Relaxed structures from a DFT study of Al(N(CH3)2)2(acac) adsorbed on Al/Cu-terminated η2-CuAl(001) (axes b < c < a)

They can include metastable forms and reference structures, such as a clean host or a free molecule. Learned potentials proposed many of the starting structures, and made any amorphous part.

A slab (Al73C9Cu66H19N2O2), relaxed in rev-vdW-DF2 with the first 96 atoms held:
171
Lattice="12.7364 0 0 -3.9308 11.6078 0 0 0 32.5" pbc="T T F"
Al 2.988 1.012 6
Al 9.356 1.012 6
Cu 0.957 2.48 6.026
Cu 7.325 2.48 6.026
Al 1.677 4.881 6
Al 8.045 4.881 6
Cu -0.354 6.35 6.026
Cu 6.015 6.35 6.026
Al 0.367 8.75 6
Al 6.735 8.75 6
Cu -1.664 10.219 6.026
Cu 4.704 10.219 6.026
Al 0.236 0.08 6.053
Al 6.604 0.08 6.053
Al -1.074 3.949 6.053
Al 5.294 3.949 6.053
Al -2.385 7.819 6.053
Al 3.984 7.819 6.053
Cu 3.058 3.192 7.314
Cu 9.426 3.192 7.314
Cu 1.748 7.061 7.314
Cu 8.116 7.061 7.314
Cu 0.438 10.931 7.314
Cu 6.806 10.931 7.314
Cu 5.284 1.789 7.399
Cu 11.652 1.789 7.399
Cu 3.973 5.659 7.399
Cu 10.341 5.659 7.399
Cu 2.663 9.528 7.399
Cu 9.031 9.528 7.399
Al 0.909 2.464 8.638
Al 7.277 2.464 8.638
Al -0.401 6.334 8.638
Al 5.967 6.334 8.638
Al -1.711 10.203 8.638
Al 4.657 10.203 8.638
Al 3.487 1.181 8.86
Al 9.855 1.181 8.86
Al 2.177 5.05 8.86
Al 8.545 5.05 8.86
Al 0.866 8.919 8.86
Al 7.235 8.919 8.86
Al 4.754 3.767 9.083
Al 11.123 3.767 9.083
Al 3.444 7.636 9.083
Al 9.812 7.636 9.083
Al 2.134 11.505 9.083
Al 8.502 11.505 9.083
Cu 1.69 0.572 10.321
Cu 8.059 0.572 10.321
Cu 0.38 4.442 10.321
Cu 6.748 4.442 10.321
Cu -0.93 8.311 10.321
Cu 5.438 8.311 10.321
Cu 2.605 3.039 10.406
Cu 8.974 3.039 10.406
Cu 1.295 6.908 10.406
Cu 7.663 6.908 10.406
Cu -0.015 10.777 10.406
Cu 6.353 10.777 10.406
Al 3.986 1.35 11.72
Al 10.354 1.35 11.72
Al 0.37 2.282 11.668
Al 6.738 2.282 11.668
Cu 4.707 3.75 11.694
Cu 11.075 3.75 11.694
Al 2.676 5.219 11.72
Al 9.044 5.219 11.72
Al -0.941 6.151 11.668
Al 5.427 6.151 11.668
Cu 3.397 7.62 11.694
Cu 9.765 7.62 11.694
Al 1.366 9.088 11.72
Al 7.734 9.088 11.72
Al -2.251 10.02 11.668
Al 4.117 10.02 11.668
Cu 2.086 11.489 11.694
Cu 8.455 11.489 11.694
Cu 1.75 0.593 12.982
Cu 8.119 0.593 12.982
Cu 0.44 4.462 12.982
Cu 6.808 4.462 12.982
Cu -0.87 8.331 12.982
Cu 5.498 8.331 12.982
Cu 2.666 3.059 13.067
Cu 9.034 3.059 13.067
Cu 1.355 6.928 13.067
Cu 7.723 6.928 13.067
Cu 0.045 10.798 13.067
Cu 6.413 10.798 13.067
Al 4.659 3.734 14.305
Al 11.028 3.734 14.305
Al 3.349 7.604 14.305
Al 9.717 7.604 14.305
Al 2.039 11.473 14.305
Al 8.407 11.473 14.305
Al 7.188 2.424 14.503
Al 5.895 6.314 14.529
Al -1.788 10.183 14.537
Al 4.605 10.176 14.546
Al 0.885 2.464 14.607
Al -0.435 6.32 14.575
Al 2.147 5.047 14.713
Al 3.43 1.128 14.775
Al 9.795 1.177 14.751
Al 8.455 5.008 14.848
Al 0.804 8.923 14.753
Al 7.176 8.889 14.783
Cu 10.486 5.681 16.009
Cu 7.578 0.382 16.137
Cu 5.422 1.85 16.076
Cu 11.794 1.868 16.085
Cu 4.13 5.721 16.066
Cu 2.814 9.57 16.071
Cu 9.193 9.576 16.08
Cu 1.188 0.465 16.22
Cu -0.101 4.3 16.159
Cu 6.279 4.282 16.179
Cu -1.383 8.121 16.181
Cu 4.976 8.148 16.175
Al 3.909 3.506 17.109
Al 7.713 11.239 17.099
Al 1.344 11.254 17.135
Cu 9.68 1.107 17.237
Al 7.739 2.591 17.194
Cu 1.997 5.025 17.189
Al 2.645 7.37 17.159
Al 9.136 7.365 17.212
Cu 3.28 1.159 17.293
Al 10.409 3.508 17.338
Al 6.426 6.472 17.288
Cu 7.106 8.841 17.307
Cu 0.699 8.864 17.26
Al 5.083 10.329 17.323
Al -1.294 10.362 17.274
Cu 8.419 4.971 17.446
Al -0.043 6.441 17.499
Al 1.174 2.666 17.58
O 10.553 3.845 19.183
C 9.351 4.737 19.337
O -0.637 6.043 19.273
N 0.619 2.857 19.518
H 11.783 1.406 19.551
C 9.729 6.095 19.749
C -1.8 6.719 19.744
H -0.899 8.669 19.68
H 0.683 0.747 19.856
C 0.008 1.6 20.048
H 8.146 3.053 19.982
H 2.342 4.038 19.983
Al -0.63 4.311 19.956
H 2.582 2.28 20.154
H 8.908 6.668 20.195
C 1.863 3.103 20.313
C 8.408 4.068 20.323
H 7.477 4.647 20.407
C -1.515 8.048 20.354
H -2.449 8.583 20.574
H -0.154 1.675 21.137
H 8.861 3.985 21.328
H -0.947 7.925 21.291
H 1.619 3.175 21.385
N -0.632 4.515 21.747
H 0.739 6.123 21.711
H 10.763 2.935 22.155
C 0.193 5.492 22.429
C 11.388 3.672 22.68
H 0.948 5.013 23.091
H -0.412 6.165 23.074
H 10.716 4.266 23.336
H -0.663 3.112 23.354

A slab (Al73C9Cu66H19N2O2), relaxed in rev-vdW-DF2 with the first 96 atoms held:
171
Lattice="12.7364 0 0 -3.9308 11.6078 0 0 0 32.5" pbc="T T F"
Al 2.988 1.012 6
Al 9.356 1.012 6
Cu 0.957 2.48 6.026
Cu 7.325 2.48 6.026
Al 1.677 4.881 6
Al 8.045 4.881 6
Cu -0.354 6.35 6.026
Cu 6.015 6.35 6.026
Al 0.367 8.75 6
Al 6.735 8.75 6
Cu -1.664 10.219 6.026
Cu 4.704 10.219 6.026
Al 0.236 0.08 6.053
Al 6.604 0.08 6.053
Al -1.074 3.949 6.053
Al 5.294 3.949 6.053
Al -2.385 7.819 6.053
Al 3.984 7.819 6.053
Cu 3.058 3.192 7.314
Cu 9.426 3.192 7.314
Cu 1.748 7.061 7.314
Cu 8.116 7.061 7.314
Cu 0.438 10.931 7.314
Cu 6.806 10.931 7.314
Cu 5.284 1.789 7.399
Cu 11.652 1.789 7.399
Cu 3.973 5.659 7.399
Cu 10.341 5.659 7.399
Cu 2.663 9.528 7.399
Cu 9.031 9.528 7.399
Al 0.909 2.464 8.638
Al 7.277 2.464 8.638
Al -0.401 6.334 8.638
Al 5.967 6.334 8.638
Al -1.711 10.203 8.638
Al 4.657 10.203 8.638
Al 3.487 1.181 8.86
Al 9.855 1.181 8.86
Al 2.177 5.05 8.86
Al 8.545 5.05 8.86
Al 0.866 8.919 8.86
Al 7.235 8.919 8.86
Al 4.754 3.767 9.083
Al 11.123 3.767 9.083
Al 3.444 7.636 9.083
Al 9.812 7.636 9.083
Al 2.134 11.505 9.083
Al 8.502 11.505 9.083
Cu 1.69 0.572 10.321
Cu 8.059 0.572 10.321
Cu 0.38 4.442 10.321
Cu 6.748 4.442 10.321
Cu -0.93 8.311 10.321
Cu 5.438 8.311 10.321
Cu 2.605 3.039 10.406
Cu 8.974 3.039 10.406
Cu 1.295 6.908 10.406
Cu 7.663 6.908 10.406
Cu -0.015 10.777 10.406
Cu 6.353 10.777 10.406
Al 3.986 1.35 11.72
Al 10.354 1.35 11.72
Al 0.37 2.282 11.668
Al 6.738 2.282 11.668
Cu 4.707 3.75 11.694
Cu 11.075 3.75 11.694
Al 2.676 5.219 11.72
Al 9.044 5.219 11.72
Al -0.941 6.151 11.668
Al 5.427 6.151 11.668
Cu 3.397 7.62 11.694
Cu 9.765 7.62 11.694
Al 1.366 9.088 11.72
Al 7.734 9.088 11.72
Al -2.251 10.02 11.668
Al 4.117 10.02 11.668
Cu 2.086 11.489 11.694
Cu 8.455 11.489 11.694
Cu 1.75 0.593 12.982
Cu 8.119 0.593 12.982
Cu 0.44 4.462 12.982
Cu 6.808 4.462 12.982
Cu -0.87 8.331 12.982
Cu 5.498 8.331 12.982
Cu 2.666 3.059 13.067
Cu 9.034 3.059 13.067
Cu 1.355 6.928 13.067
Cu 7.723 6.928 13.067
Cu 0.045 10.798 13.067
Cu 6.413 10.798 13.067
Al 4.659 3.734 14.305
Al 11.028 3.734 14.305
Al 3.349 7.604 14.305
Al 9.717 7.604 14.305
Al 2.039 11.473 14.305
Al 8.407 11.473 14.305
Al -0.462 6.308 14.54
Al 5.902 6.283 14.534
Al -1.778 10.18 14.521
Al 7.256 2.446 14.602
Al 0.853 2.452 14.555
Al 4.604 10.215 14.556
Al 0.812 8.895 14.722
Al 7.218 8.886 14.722
Al 3.443 1.157 14.754
Al 9.806 1.157 14.782
Al 2.125 5.038 14.798
Al 8.485 5.061 14.755
Cu 5.03 8.174 16.031
Cu 2.786 9.597 15.976
Cu 5.455 1.812 16.098
Cu 11.803 1.832 16.085
Cu 10.504 5.685 16.071
Cu 4.119 5.792 16.125
Cu -1.386 8.145 16.15
Cu 9.207 9.58 16.064
Cu 1.214 0.428 16.163
Cu 7.598 0.41 16.174
Cu 6.29 4.247 16.184
Cu -0.072 4.303 16.193
Al 10.284 3.441 17.111
Al 3.998 3.539 17.109
Al 9.08 7.356 17.148
Cu 3.329 1.152 17.248
Cu 7.119 8.833 17.214
Cu 0.74 8.898 17.202
Al -1.215 10.38 17.222
Al 7.728 11.22 17.167
Cu 9.672 1.041 17.335
Al 1.357 2.654 17.315
Cu 8.381 4.969 17.255
Cu 2.075 5.098 17.339
Al 0.141 6.543 17.263
Al 6.394 6.472 17.274
Al 5.057 10.246 17.387
Al 1.479 11.28 17.414
Al 7.611 2.531 17.57
Al 2.966 7.64 17.574
O 4.235 9.981 18.974
C 3.535 8.724 19.344
O 1.991 11.316 19.256
H 5.174 2.073 19.473
N 7.306 2.159 19.485
Al 7.708 0.143 19.589
H 5.861 3.694 19.816
H 5.411 7.727 19.786
H 9.349 2.544 19.981
C 5.984 2.607 19.987
C 2.237 9.03 19.982
C 1.526 10.177 19.963
H 8.28 3.974 20.071
H -0.51 10.855 20.068
C 8.343 2.888 20.266
C 4.442 7.925 20.273
H 3.978 6.956 20.515
H 1.804 8.209 20.562
C 0.276 10.446 20.727
H 6.197 10.633 20.676
H 5.891 2.425 21.071
H 4.635 8.467 21.214
H -0.1 9.531 21.203
H 8.207 2.711 21.343
N 4.399 11.556 21.286
H 0.459 11.203 21.51
C 5.723 11.048 21.578
H 10.326 0.232 21.976
H 6.651 0.777 22.263
H 5.696 10.243 22.344
C 7.668 0.416 22.481
H 8.215 1.24 22.993
H 3.638 11.207 23.227

A slab (Al73C9Cu66H19N2O2), relaxed in rev-vdW-DF2 with the first 96 atoms held:
171
Lattice="12.7364 0 0 -3.9308 11.6078 0 0 0 32.5" pbc="T T F"
Al 2.988 1.012 6
Al 9.356 1.012 6
Cu 0.957 2.48 6.026
Cu 7.325 2.48 6.026
Al 1.677 4.881 6
Al 8.045 4.881 6
Cu -0.354 6.35 6.026
Cu 6.015 6.35 6.026
Al 0.367 8.75 6
Al 6.735 8.75 6
Cu -1.664 10.219 6.026
Cu 4.704 10.219 6.026
Al 0.236 0.08 6.053
Al 6.604 0.08 6.053
Al -1.074 3.949 6.053
Al 5.294 3.949 6.053
Al -2.385 7.819 6.053
Al 3.984 7.819 6.053
Cu 3.058 3.192 7.314
Cu 9.426 3.192 7.314
Cu 1.748 7.061 7.314
Cu 8.116 7.061 7.314
Cu 0.438 10.931 7.314
Cu 6.806 10.931 7.314
Cu 5.284 1.789 7.399
Cu 11.652 1.789 7.399
Cu 3.973 5.659 7.399
Cu 10.341 5.659 7.399
Cu 2.663 9.528 7.399
Cu 9.031 9.528 7.399
Al 0.909 2.464 8.638
Al 7.277 2.464 8.638
Al -0.401 6.334 8.638
Al 5.967 6.334 8.638
Al -1.711 10.203 8.638
Al 4.657 10.203 8.638
Al 3.487 1.181 8.86
Al 9.855 1.181 8.86
Al 2.177 5.05 8.86
Al 8.545 5.05 8.86
Al 0.866 8.919 8.86
Al 7.235 8.919 8.86
Al 4.754 3.767 9.083
Al 11.123 3.767 9.083
Al 3.444 7.636 9.083
Al 9.812 7.636 9.083
Al 2.134 11.505 9.083
Al 8.502 11.505 9.083
Cu 1.69 0.572 10.321
Cu 8.059 0.572 10.321
Cu 0.38 4.442 10.321
Cu 6.748 4.442 10.321
Cu -0.93 8.311 10.321
Cu 5.438 8.311 10.321
Cu 2.605 3.039 10.406
Cu 8.974 3.039 10.406
Cu 1.295 6.908 10.406
Cu 7.663 6.908 10.406
Cu -0.015 10.777 10.406
Cu 6.353 10.777 10.406
Al 3.986 1.35 11.72
Al 10.354 1.35 11.72
Al 0.37 2.282 11.668
Al 6.738 2.282 11.668
Cu 4.707 3.75 11.694
Cu 11.075 3.75 11.694
Al 2.676 5.219 11.72
Al 9.044 5.219 11.72
Al -0.941 6.151 11.668
Al 5.427 6.151 11.668
Cu 3.397 7.62 11.694
Cu 9.765 7.62 11.694
Al 1.366 9.088 11.72
Al 7.734 9.088 11.72
Al -2.251 10.02 11.668
Al 4.117 10.02 11.668
Cu 2.086 11.489 11.694
Cu 8.455 11.489 11.694
Cu 1.75 0.593 12.982
Cu 8.119 0.593 12.982
Cu 0.44 4.462 12.982
Cu 6.808 4.462 12.982
Cu -0.87 8.331 12.982
Cu 5.498 8.331 12.982
Cu 2.666 3.059 13.067
Cu 9.034 3.059 13.067
Cu 1.355 6.928 13.067
Cu 7.723 6.928 13.067
Cu 0.045 10.798 13.067
Cu 6.413 10.798 13.067
Al 4.659 3.734 14.305
Al 11.028 3.734 14.305
Al 3.349 7.604 14.305
Al 9.717 7.604 14.305
Al 2.039 11.473 14.305
Al 8.407 11.473 14.305
Al 0.827 2.43 14.515
Al 7.232 2.447 14.548
Al -0.483 6.311 14.518
Al 5.896 6.303 14.509
Al 4.586 10.182 14.512
Al -1.758 10.186 14.599
Al 9.812 1.159 14.738
Al 8.497 5.041 14.737
Al 3.416 1.187 14.758
Al 2.12 5.03 14.774
Al 0.822 8.874 14.758
Al 7.196 8.905 14.826
Cu 5.435 1.843 16.05
Cu 11.819 1.819 16.081
Cu -0.074 4.286 16.141
Cu 4.14 5.72 16.07
Cu 10.493 5.734 16.078
Cu 5.014 8.164 16.143
Cu 2.837 9.573 16.065
Cu 1.227 0.384 16.187
Cu 7.583 0.406 16.159
Cu 6.279 4.284 16.154
Cu -1.408 8.175 16.187
Cu 9.21 9.586 16.211
Al 10.379 3.512 17.13
Al 1.319 11.224 17.068
Cu 9.679 1.158 17.217
Al 1.377 2.623 17.23
Al 4.022 3.511 17.166
Cu 8.396 4.96 17.216
Al 0.069 6.487 17.23
Al 6.496 6.521 17.205
Al 2.718 7.392 17.169
Al 5.191 10.371 17.208
Cu 3.337 1.122 17.262
Al 7.678 2.599 17.323
Cu 2.045 5.005 17.296
Cu 0.721 8.867 17.26
Cu 7.145 8.889 17.399
Al 9.176 7.346 17.471
Al -1.337 10.325 17.54
Al 7.821 11.345 17.474
N 9.435 7.528 19.425
Al 8.908 9.482 19.437
O -1.999 10.099 19.404
N 8.145 11.357 19.428
H 1.152 0.873 19.452
H -1.178 7.728 19.451
H 4.036 0.121 19.812
H -0.325 1.817 19.795
H -1.785 6.082 19.791
H 0.662 10.058 19.804
H 8.557 5.65 19.95
H 7.42 7.027 19.928
H 6.237 10.54 19.933
H 10.242 0.716 19.956
C 0.178 0.844 19.958
C -1.972 7.161 19.955
C 8.446 6.724 20.186
C 6.872 11.4 20.19
C 0.074 10.787 20.404
C -1.316 10.324 20.563
H 0.343 0.723 21.043
H -1.914 7.356 21.041
H 8.59 6.874 21.268
O 8.672 9.401 21.26
H 7.079 11.367 21.273
H 0.559 10.944 21.375
C -1.873 10.136 21.825
C -3.167 9.703 22.151
H -1.207 10.358 22.659
C 9.135 9.559 23.577
H 8.817 8.52 23.767
H 8.255 10.195 23.765
H -2.808 9.825 24.285

A slab (Al73C9Cu66H19N2O2), relaxed in rev-vdW-DF2 with the first 96 atoms held:
171
Lattice="12.7364 0 0 -3.9308 11.6078 0 0 0 32.5" pbc="T T F"
Al 2.988 1.012 6
Al 9.356 1.012 6
Cu 0.957 2.48 6.026
Cu 7.325 2.48 6.026
Al 1.677 4.881 6
Al 8.045 4.881 6
Cu -0.354 6.35 6.026
Cu 6.015 6.35 6.026
Al 0.367 8.75 6
Al 6.735 8.75 6
Cu -1.664 10.219 6.026
Cu 4.704 10.219 6.026
Al 0.236 0.08 6.053
Al 6.604 0.08 6.053
Al -1.074 3.949 6.053
Al 5.294 3.949 6.053
Al -2.385 7.819 6.053
Al 3.984 7.819 6.053
Cu 3.058 3.192 7.314
Cu 9.426 3.192 7.314
Cu 1.748 7.061 7.314
Cu 8.116 7.061 7.314
Cu 0.438 10.931 7.314
Cu 6.806 10.931 7.314
Cu 5.284 1.789 7.399
Cu 11.652 1.789 7.399
Cu 3.973 5.659 7.399
Cu 10.341 5.659 7.399
Cu 2.663 9.528 7.399
Cu 9.031 9.528 7.399
Al 0.909 2.464 8.638
Al 7.277 2.464 8.638
Al -0.401 6.334 8.638
Al 5.967 6.334 8.638
Al -1.711 10.203 8.638
Al 4.657 10.203 8.638
Al 3.487 1.181 8.86
Al 9.855 1.181 8.86
Al 2.177 5.05 8.86
Al 8.545 5.05 8.86
Al 0.866 8.919 8.86
Al 7.235 8.919 8.86
Al 4.754 3.767 9.083
Al 11.123 3.767 9.083
Al 3.444 7.636 9.083
Al 9.812 7.636 9.083
Al 2.134 11.505 9.083
Al 8.502 11.505 9.083
Cu 1.69 0.572 10.321
Cu 8.059 0.572 10.321
Cu 0.38 4.442 10.321
Cu 6.748 4.442 10.321
Cu -0.93 8.311 10.321
Cu 5.438 8.311 10.321
Cu 2.605 3.039 10.406
Cu 8.974 3.039 10.406
Cu 1.295 6.908 10.406
Cu 7.663 6.908 10.406
Cu -0.015 10.777 10.406
Cu 6.353 10.777 10.406
Al 3.986 1.35 11.72
Al 10.354 1.35 11.72
Al 0.37 2.282 11.668
Al 6.738 2.282 11.668
Cu 4.707 3.75 11.694
Cu 11.075 3.75 11.694
Al 2.676 5.219 11.72
Al 9.044 5.219 11.72
Al -0.941 6.151 11.668
Al 5.427 6.151 11.668
Cu 3.397 7.62 11.694
Cu 9.765 7.62 11.694
Al 1.366 9.088 11.72
Al 7.734 9.088 11.72
Al -2.251 10.02 11.668
Al 4.117 10.02 11.668
Cu 2.086 11.489 11.694
Cu 8.455 11.489 11.694
Cu 1.75 0.593 12.982
Cu 8.119 0.593 12.982
Cu 0.44 4.462 12.982
Cu 6.808 4.462 12.982
Cu -0.87 8.331 12.982
Cu 5.498 8.331 12.982
Cu 2.666 3.059 13.067
Cu 9.034 3.059 13.067
Cu 1.355 6.928 13.067
Cu 7.723 6.928 13.067
Cu 0.045 10.798 13.067
Cu 6.413 10.798 13.067
Al 4.659 3.734 14.305
Al 11.028 3.734 14.305
Al 3.349 7.604 14.305
Al 9.717 7.604 14.305
Al 2.039 11.473 14.305
Al 8.407 11.473 14.305
Al 7.21 2.438 14.518
Al -0.491 6.312 14.54
Al 5.914 6.313 14.546
Al 0.853 2.479 14.557
Al -1.697 10.187 14.615
Al 4.601 10.178 14.55
Al 3.478 1.186 14.7
Al 7.171 8.9 14.732
Al 9.806 1.168 14.782
Al 8.5 5.031 14.765
Al 2.115 5.057 14.753
Al 0.815 8.858 14.792
Cu 1.274 0.467 16.004
Cu 9.164 9.579 15.992
Cu 5.467 1.841 16.068
Cu 11.82 1.848 16.104
Cu 4.127 5.724 16.064
Cu 10.519 5.652 16.121
Cu 2.797 9.6 16.085
Cu 7.626 0.401 16.162
Cu -0.079 4.263 16.182
Cu 6.296 4.271 16.168
Cu 4.953 8.149 16.175
Cu -1.433 8.19 16.21
Al 3.96 3.502 17.107
Al 9.063 7.368 17.118
Al 1.299 11.249 17.147
Cu 3.324 1.139 17.177
Al 7.848 2.607 17.207
Cu 2.021 5.02 17.246
Al 2.647 7.41 17.151
Cu 7.087 8.834 17.219
Cu 9.792 1.073 17.319
Cu 8.422 4.979 17.273
Al 0.022 6.505 17.269
Al 6.404 6.456 17.312
Cu 0.613 8.934 17.322
Al 5.146 10.348 17.306
Al 7.897 11.222 17.321
Al 1.298 2.594 17.459
Al 10.537 3.505 17.547
Al -1.608 10.4 17.605
O 8.661 11.499 18.951
O 0.866 2.293 19.296
C -2.774 10.902 19.345
N 10.975 3.341 19.482
H -0.037 4.601 19.531
Al 11.929 1.544 19.624
H 9.04 8.975 19.707
H -1.586 5.432 19.872
C 2.014 0.298 20.008
C 1.925 1.644 19.988
H 9.135 2.362 19.961
C -1.009 4.5 20.027
H 3.194 3.375 20.055
H 9.081 4.145 20.073
C -3.048 9.695 20.232
C 9.707 3.253 20.26
H -2.103 9.185 20.481
H -1.084 11.491 20.584
C 2.797 2.597 20.73
H 6.69 10.835 20.722
H -0.841 4.386 21.111
H 3.638 2.073 21.203
H 9.19 9.987 21.171
N 11.577 1.01 21.323
H 9.922 3.185 21.337
H 2.221 3.121 21.512
C 6.844 11.45 21.622
H 9.772 0.112 22.02
H -0.225 2.64 22.288
H 7.326 10.807 22.39
C 11.864 1.778 22.512
H 10.952 2.166 23.02
H -0.337 1.159 23.264
